Crystal, Symmetry, Theory, Average volume per atom [Å³ per atom]
Na2HfS3, Fddd, HSE, 20.7
ZnScO2, "P3m1, No. 156", r²SCAN, 12.5